Compound; System; Functional; Remark; Thermochemical threshold E_th(0 K) [eV]
gas-phase dissociative electron attachment e⁻ + ReO(OMe) → ReO + OCH3⁻; -; PBE0-D3(BJ)//ωB97X-D3(BJ); "not checked against measurements; a ground state's spin is unsure; lacks the spin-orbit correction"; 3.21
reaction MoClBr(g) + e⁻ → MoCl⁻(g) + Br(g); -; ωB97M-V//ωB97X-D3(BJ); "not checked against measurements; a ground state's spin is unsure"; 2.14
gas-phase dissociative electron attachment e⁻ + BCl2(StBu) → BCl2 + StBu⁻; -; r²SCAN-D4//ωB97X-D3(BJ); not checked against measurements; 2.24
gas-phase dissociative ionization e⁻ + AlMe2(CH2Ph) → AlMe2⁺ + CH2Ph + 2 e⁻; -; PBE0-D3(BJ)//ωB97X-D3(BJ); not checked against measurements; 9.08
reaction MoCl4I(g) + e⁻ → MoCl4⁻(g) + I(g); -; r²SCAN-D4//ωB97X-D3(BJ); not checked against measurements; -1.66
gas-phase ion-pair dissociation e⁻ + SiHClBrI → SiClBrI⁺ + H⁻ + e⁻; -; ωB97M-V//ωB97X-D3(BJ); not checked against measurements; 10.44
gas-phase dissociative electron attachment e⁻ + TiCl(OMe) → Ti(OMe)⁻ + Cl; -; ωB97M-V//ωB97X-D3(BJ); not checked against measurements; 4.50
gas-phase dissociative electron attachment e⁻ + SiF3(OiPr) → SiF2(OiPr)⁻ + F; -; CCSD(T)//ωB97X-D3(BJ); not checked against measurements; 5.04
electron-induced dipolar dissociation (DD) of an isolated PCl molecule into P⁺ and Cl⁻; -; B2GP-PLYP-D3(BJ)//ωB97X-D3(BJ); not checked against measurements; 10.11
reaction TaCl4(OCH2CF3)(g) + e⁻ → TaCl3(OCH2CF3)⁻(g) + Cl(g); -; ωB97M-V//ωB97X-D3(BJ); "not checked against measurements; far from the other functionals; spin-contaminated"; 1.84
gas-phase dissociative ionization e⁻ + HfCp2F → HfCp2 + F⁺ + 2 e⁻; -; r²SCAN-D4//ωB97X-D3(BJ); "not checked against measurements; a ground state's spin is unsure"; 24.36
the gas-phase dissociative electron attachment e⁻ + CF2ClI → CF2I + Cl⁻; -; B2GP-PLYP-D3(BJ)//ωB97X-D3(BJ); not checked against measurements; -0.24
gas-phase dissociative electron attachment e⁻ + Te(iPr) → Te + iPr⁻; -; ωB97M-V//ωB97X-D3(BJ); "not checked against measurements; a structure keeps a stray imaginary mode"; 2.35
reaction TaF(NH2)(g) + e⁻ → Ta(NH2)⁺(g) + F(g) + 2e⁻; -; ωB97M-V//ωB97X-D3(BJ); "not checked against measurements; a ground state's spin is unsure"; 13.55
gas-phase dissociative electron attachment e⁻ + ZnMe(hmds) → ZnMe + hmds⁻; hmds: bis(trimethylsilyl)amido; B2GP-PLYP-D3(BJ)//ωB97X-D3(BJ); not checked against measurements; 1.55
the gas-phase dissociative ionization e⁻ + SiCl3(NiPr2) → SiCl2(NiPr2) + Cl⁺ + 2 e⁻; -; B2GP-PLYP-D3(BJ)//ωB97X-D3(BJ); not checked against measurements; 17.58